{"formula": "monoclinic Li3Mn2US6", "sg": "No. 12", "xc": "r2SCAN shifted to the HSE06 gap", "calculated offset of the absorption onset above the band gap [eV]": 0.14, "absorption threshold for vertical transitions at α = 10 μm⁻¹ [eV]": 2.33, "direct-transition absorption coefficient α(589 nm) [per μm]": 0.00, "ideal solar conversion efficiency of a 0.5 micron thick PV cell without phonon-assisted absorption [%]": 17.8}
{"formula": "triclinic C16H10AgClN4O6", "sg": "No. 2", "xc": "r2SCAN+rVV10", "calculated E_g [eV]": 2.52}
{"formula": "C10H14CuN4O12", "sg": "P-1", "xc": "r2SCAN+rVV10", "energy above the ground-state hull [meV atom⁻¹]": 147, "energy of cohesion [eV/atom]": 4.78, "mass per unit volume [g/cm³]": 2.01}
{"formula": "rhombohedral TaCo", "sg": "No. 166", "xc": "r2SCAN", "calculated E_g [eV]": 0.00}
{"formula": "rhombohedral Ta6MnAl6", "sg": "No. 166", "xc": "r2SCAN", "density of electronic states at ε_F [per eV per atom]": 0.37}
{"formula": "monoclinic CaMnCmTiO6", "sg": "No. 7", "xc": "r2SCAN+U", "Mn quadrupolar coupling magnitude [MHz]": 43.9, "highest pure quadrupole resonance frequency of manganese [MHz]": 12.4, "electric field gradient (EFG) V_zz at titanium nuclei [×10²¹ V/m²]": -3.99, "quadrupole asymmetry parameter for titanium": 0.38, "Ti quadrupolar coupling magnitude [MHz]": 23.8, "highest pure quadrupole resonance frequency of titanium [MHz]": 5.04}
{"formula": "rhombohedral Yb3Ag2Al7", "sg": "No. 166", "xc": "r2SCAN", "Yb 5d orbital occupancy per atom": 2.0, "ytterbium 5d band centre (filled states only, Fermi level at zero) [eV]": -2.83, "Yb 4f orbital occupancy per atom": 13.7, "ytterbium 4f band centre (filled states only, Fermi level at zero) [eV]": -0.34, "Ag 4d orbital occupancy per atom": 9.7, "silver 4d band centre (filled states only, Fermi level at zero) [eV]": -5.85}
{"formula": "triclinic Pd2Pt2Cu5", "sg": "No. 2", "xc": "r2SCAN", "C24 [GPa]": -1.4, "C25 [GPa]": -26.0, "C26 [GPa]": 0.5, "C34 [GPa]": 1.0, "C35 [GPa]": 5.6, "C36 [GPa]": -8.9}